Computed values

compound, symmetry, system, functional, remark, result
monoclinic Ag3Rh(PO4)2, "C2/m, monoclinic", electrons in the conduction band, HSE06 with spin–orbit coupling, -, Seebeck coefficient at 300 K and a carrier concentration of 1e+18 cm⁻³ -418 μV K⁻¹; Seebeck coefficient at 300 K and a carrier concentration of 1e+19 cm⁻³ -227 μV K⁻¹; Seebeck coefficient at 300 K and a carrier concentration of 1e+20 cm⁻³ -84 μV K⁻¹; Seebeck coefficient at 300 K and a carrier concentration of 1e+21 cm⁻³ -69 μV K⁻¹
TlAgV2O6, C2/c, electrons, r²SCAN with spin–orbit coupling, "The electrons are so heavy that they may hop rather than move in bands, which the calculation assumes", Seebeck coefficient at 300 K and a carrier concentration of 1e+18 cm⁻³ -782 μV K⁻¹; Seebeck coefficient at 300 K and a carrier concentration of 1e+19 cm⁻³ -584 μV K⁻¹; Seebeck coefficient at 300 K and a carrier concentration of 1e+20 cm⁻³ -385 μV K⁻¹; Seebeck coefficient at 300 K and a carrier concentration of 1e+21 cm⁻³ -184 μV K⁻¹
trigonal Ba3Zr2TiO9, "P-3m1, trigonal", positive charge carriers (holes), HSE06 with spin–orbit coupling, -, Seebeck coefficient at 300 K and a carrier concentration of 1e+18 cm⁻³ 735 μV K⁻¹; Seebeck coefficient at 300 K and a carrier concentration of 1e+19 cm⁻³ 537 μV K⁻¹; Seebeck coefficient at 300 K and a carrier concentration of 1e+20 cm⁻³ 341 μV K⁻¹; Seebeck coefficient at 300 K and a carrier concentration of 1e+21 cm⁻³ 156 μV K⁻¹
orthorhombic Zn2SnGeN4, "Pmn21, orthorhombic", positive charge carriers (holes), HSE06 with spin–orbit coupling, -, Seebeck coefficient at 300 K and a carrier concentration of 1e+18 cm⁻³ 516 μV K⁻¹; Seebeck coefficient at 300 K and a carrier concentration of 1e+19 cm⁻³ 321 μV K⁻¹; Seebeck coefficient at 300 K and a carrier concentration of 1e+20 cm⁻³ 145 μV K⁻¹; Seebeck coefficient at 300 K and a carrier concentration of 1e+21 cm⁻³ 65 μV K⁻¹
rhombohedral SnGeO3, "R-3, rhombohedral", electrons in the conduction band, HSE06 with spin–orbit coupling, -, Seebeck coefficient at 300 K and a carrier concentration of 1e+18 cm⁻³ -635 μV K⁻¹; Seebeck coefficient at 300 K and a carrier concentration of 1e+19 cm⁻³ -437 μV K⁻¹; Seebeck coefficient at 300 K and a carrier concentration of 1e+20 cm⁻³ -239 μV K⁻¹; Seebeck coefficient at 300 K and a carrier concentration of 1e+21 cm⁻³ -62 μV K⁻¹
beta-potassium silanide, -, positive charge carriers (holes), HSE06 with spin–orbit coupling, -, Seebeck coefficient at 300 K and a carrier concentration of 1e+18 cm⁻³ 651 μV K⁻¹; Seebeck coefficient at 300 K and a carrier concentration of 1e+19 cm⁻³ 453 μV K⁻¹; Seebeck coefficient at 300 K and a carrier concentration of 1e+20 cm⁻³ 257 μV K⁻¹; Seebeck coefficient at 300 K and a carrier concentration of 1e+21 cm⁻³ 74 μV K⁻¹
Tl2SnAs2S6, P-3, holes, HSE06 with spin–orbit coupling, -, Seebeck coefficient at 300 K and a carrier concentration of 1e+18 cm⁻³ 655 μV K⁻¹; Seebeck coefficient at 300 K and a carrier concentration of 1e+19 cm⁻³ 458 μV K⁻¹; Seebeck coefficient at 300 K and a carrier concentration of 1e+20 cm⁻³ 274 μV K⁻¹; Seebeck coefficient at 300 K and a carrier concentration of 1e+21 cm⁻³ 122 μV K⁻¹
cubic Ca6SnO8, "Fm-3m, cubic", electrons in the conduction band, r²SCAN with spin–orbit coupling, -, Seebeck coefficient at 300 K and a carrier concentration of 1e+18 cm⁻³ -382 μV K⁻¹; Seebeck coefficient at 300 K and a carrier concentration of 1e+19 cm⁻³ -193 μV K⁻¹; Seebeck coefficient at 300 K and a carrier concentration of 1e+20 cm⁻³ -59 μV K⁻¹
trigonal K3HoV2O8, "P-3m1, trigonal", positive charge carriers (holes), HSE06, -, Seebeck coefficient at 300 K and a carrier concentration of 1e+18 cm⁻³ 760 μV K⁻¹; Seebeck coefficient at 300 K and a carrier concentration of 1e+19 cm⁻³ 562 μV K⁻¹; Seebeck coefficient at 300 K and a carrier concentration of 1e+20 cm⁻³ 364 μV K⁻¹; Seebeck coefficient at 300 K and a carrier concentration of 1e+21 cm⁻³ 172 μV K⁻¹
tetragonal Cd2SeS, "P-4m2, tetragonal", electrons in the conduction band, HSE06 with spin–orbit coupling, -, Seebeck coefficient at 300 K and a carrier concentration of 1e+18 cm⁻³ -245 μV K⁻¹; Seebeck coefficient at 300 K and a carrier concentration of 1e+19 cm⁻³ -89 μV K⁻¹; Seebeck coefficient at 300 K and a carrier concentration of 1e+20 cm⁻³ -24 μV K⁻¹
orthorhombic HfCoP, "Pnma, orthorhombic", electrons in the conduction band, r²SCAN with spin–orbit coupling, "The undoped crystal's own electrons and holes change the coefficient by 10 μV/K or more up to 10²⁰ per cm³ at 300 K, up to 10²¹ at 600 K and up to 10²¹ at 900 K, and the second set's often at heavier doping and lower temperature too. Those values hang on the overlap, and on giving electrons and holes the same relaxation time. r2SCAN can close a real gap. HSE06 gives these bands no gap", Seebeck coefficient at 300 K and a carrier concentration of 1e+18 cm⁻³ -27 μV K⁻¹; Seebeck coefficient at 300 K and a carrier concentration of 1e+19 cm⁻³ -29 μV K⁻¹; Seebeck coefficient at 300 K and a carrier concentration of 1e+20 cm⁻³ -38 μV K⁻¹; Seebeck coefficient at 300 K and a carrier concentration of 1e+21 cm⁻³ -31 μV K⁻¹
tetragonal strontium hydride bromide, "P4/nmm, tetragonal", electrons in the conduction band, HSE06 with spin–orbit coupling, -, Seebeck coefficient at 300 K and a carrier concentration of 1e+18 cm⁻³ -412 μV K⁻¹; Seebeck coefficient at 300 K and a carrier concentration of 1e+19 cm⁻³ -221 μV K⁻¹; Seebeck coefficient at 300 K and a carrier concentration of 1e+20 cm⁻³ -73 μV K⁻¹; Seebeck coefficient at 300 K and a carrier concentration of 1e+21 cm⁻³ -34 μV K⁻¹
trigonal CaPdSeO6, "P312, trigonal", electrons in the conduction band, r²SCAN with spin–orbit coupling, -, Seebeck coefficient at 300 K and a carrier concentration of 1e+18 cm⁻³ -721 μV K⁻¹; Seebeck coefficient at 300 K and a carrier concentration of 1e+19 cm⁻³ -523 μV K⁻¹; Seebeck coefficient at 300 K and a carrier concentration of 1e+20 cm⁻³ -327 μV K⁻¹; Seebeck coefficient at 300 K and a carrier concentration of 1e+21 cm⁻³ -151 μV K⁻¹
orthorhombic potassium tetrahydridozincate, "Pnma, orthorhombic", electrons in the conduction band, r²SCAN with spin–orbit coupling, -, Seebeck coefficient at 300 K and a carrier concentration of 1e+18 cm⁻³ -583 μV K⁻¹; Seebeck coefficient at 300 K and a carrier concentration of 1e+19 cm⁻³ -386 μV K⁻¹; Seebeck coefficient at 300 K and a carrier concentration of 1e+20 cm⁻³ -202 μV K⁻¹; Seebeck coefficient at 300 K and a carrier concentration of 1e+21 cm⁻³ -56 μV K⁻¹
Ag3In(AsO4)2, C2/m, holes, HSE06 with spin–orbit coupling, -, Seebeck coefficient at 300 K and a carrier concentration of 1e+18 cm⁻³ 709 μV K⁻¹; Seebeck coefficient at 300 K and a carrier concentration of 1e+19 cm⁻³ 511 μV K⁻¹; Seebeck coefficient at 300 K and a carrier concentration of 1e+20 cm⁻³ 314 μV K⁻¹; Seebeck coefficient at 300 K and a carrier concentration of 1e+21 cm⁻³ 133 μV K⁻¹
triclinic MgAl2Si6O16, "P1, triclinic", positive charge carriers (holes), r²SCAN with spin–orbit coupling, "The holes are so heavy that they may hop rather than move in bands, which the calculation assumes", Seebeck coefficient at 300 K and a carrier concentration of 1e+18 cm⁻³ 709 μV K⁻¹; Seebeck coefficient at 300 K and a carrier concentration of 1e+19 cm⁻³ 511 μV K⁻¹; Seebeck coefficient at 300 K and a carrier concentration of 1e+20 cm⁻³ 313 μV K⁻¹; Seebeck coefficient at 300 K and a carrier concentration of 1e+21 cm⁻³ 119 μV K⁻¹